Computed values

Within r²SCAN+U+rVV10, rhombohedral CoCr3Cl12 in R-3 (remark: the magnetic order is undecided) is found to have a net spin moment of 0.56 Bohr magnetons per atom.